DFT results

compound; space group; functional; theoretical energy gap [eV]; measured
NbO2Cl; Pnma; HSE06; 3.9; -
orthorhombic MgP2; Pna2_1; r2SCAN; 1.6; -
rhombohedral BaPoO3; R3c; HSE06; 3.4; -
tetragonal SnCl2F2; I4/mmm; r2SCAN+rVV10; 3.0; -
Cs2MoSe4; Pnma; r2SCAN+rVV10; 1.4; -
SnS; Pmn21; GW (G0W0 from r2SCAN); 1.4; SnS (Pnma): band gap 1.08 eV (300 K, optical absorption)
monoclinic C2I; P2/c; r2SCAN+rVV10; 0.0; -
orthorhombic Sc2O3; Pbcn; PBE; 3.6; Sc2O3 (Ia-3): band gap 6.0 eV (approximate)
orthorhombic RbK5O2Cl2; Amm2; r2SCAN+rVV10; 1.4; -
trigonal Tl3BrCl2; P-3m1; HSE06; 2.6; -
pyrochlore KTaO3; -; HSE06; 4.8; band gap 4.6 eV (powder)
tetragonal HfPt8; I4/mmm; r2SCAN; 0.0; -
orthorhombic CoNS; Pca2_1; HSE06; 2.6; -
PbCdTeO6; P312; HSE06; 2.1; -
tetragonal Ti5ZnSb2; I4/mcm; r2SCAN; 0.0; -
KI3; Pnma; HSE06; 2.5; -
hexagonal Rb2Te; P6_3/mmc; an optimally tuned hybrid with spin-orbit coupling; 3.1; Rb2Te (phase not stated): band gap 3.3 eV
trigonal NaBe2(BO3)F2; P321; r2SCAN; 6.1; -
ScTi3N5; Cm; HSE06; 2.1; -
orthorhombic Li2SrCdAs2; Pmc2_1; r2SCAN; 1.0; -
BaFe2O4; Ima2; r2SCAN+U; 3.5; -
trigonal Os2SbO6; P-31m; r2SCAN+rVV10; 0.0; -
RbSbTe2; R-3m; HSE06; 1.1; -
tetragonal LiMgAg3Al; I4/mmm; r2SCAN; 0.0; -